Simulation summary

Calculations on the band of the symmetric N-C stretch of CH3 bonded to N (mixed with the rock of CH3 bonded to N; 3 modes per cell) at the reacting site after the step N-H* + Hf(NMe2)4 → N-Hf(NMe2)3* + HNMe2 on (0001) surface of β-Si3N4 bearing 6.0 NH2 and 6.0 NH per square nanometer (1.5 nm² cell) with rev-vdW-DF2 (remark: the product may have lower forms) yield a mean length of the stretching bonds of 1.454 Å.
Calculations on the band of the symmetric C-H stretch of CH3 bonded to N (2 modes per cell) at the reacting site after the step O-H* + Mo(NtBu)2(NMe2)2 → O-Mo(NtBu)2(NMe2)* + HNMe2 on α-cristobalite SiO2(101) with 4.9 single silanols per nm² (1.6 nm² cell) with r2SCAN+rVV10 (remark: the product may have lower forms) yield a mean length of the stretching bonds of 1.099 Å and a Cartesian force constant between the bond's two atoms (along the bond) of 28.2 eV/Å².
With rev-vdW-DF2, we obtain for the band of the O-H stretch of hydrogen-bonded OH bonded to two Hf (one mode per cell) at the reacting site before the step OH* + CF3COOH → O2CCF3* + H2O on hydroxylated m-HfO2(-111) (2.3 terminal OH and 2.3 μ-OH per nm²) (1.3 nm² cell) a mean length of the stretching bonds of 1.012 Å.
With r2SCAN+rVV10, we obtain for the band of the Ge-H stretch of GeH3 bonded to Si (one mode per cell) at the reacting site after the step GeH4(g) → GeH3* + H* (at the two atoms of one dimer (bare Si and bare Si)) on clean Si0.5Ge0.5(001)-2×1 (2.5 nm² cell) (remark: the product may have lower forms) a mean length of the stretching bonds of 1.530 Å and a Cartesian force constant between the bond's two atoms (along the bond) of 15.6 eV/Å².
With r2SCAN+rVV10, we obtain for the band of the O-H stretch of OH bonded to three In (3 modes per cell) at the reacting site before the step O-H* + HfCl4 → O-HfCl3* + HCl on hydroxylated bixbyite-type In2O3(111) (3.4 bridging OH nm⁻²) (1.8 nm² cell) a mean length of the stretching bonds of 0.964 Å and a Cartesian force constant between the bond's two atoms (along the bond) of 49.5 eV/Å².
Calculations on the band of the Ge-H stretch of GeH bonded to two Ge and two Si (one mode per cell) at the reacting site after the step GeH3* → GeH* + H2(g) (at two bonded surface atoms (Ge-GeH3 and Ge-H)) on H-terminated Si(110) (apart from the reaction site) (1.3 nm² cell) with r2SCAN+rVV10 (remark: the product may have lower forms) yield a mean length of the stretching bonds of 1.546 Å and a Cartesian force constant between the bond's two atoms (along the bond) of 14.4 eV/Å².
Calculations on the band of the Ge-Si stretch of SiH2 bonded to Ge and Si (one mode per cell) at the reacting site after the step Si2H6(g) → Si2H5* + H* (at neighbouring atoms of two dimers in one row (bare Ge and bare Ge)) on bare Ge(001)-2×1 (2.6 nm² cell) with rev-vdW-DF2 (remark: the product may have lower forms) yield a mean length of the stretching bonds of 2.395 Å.
With DFT (PBEsol), we obtain for the band of the N-H stretch of hydrogen-bonded NH2 bonded to Ga (3 modes per cell) on (3 NH2 + NH3)/GaN(0001) with one adsorbate atop every surface Ga (1.0 nm² cell) (remark: the slab has an unscreened polarization field) a mean length of the stretching bonds of 1.040 Å.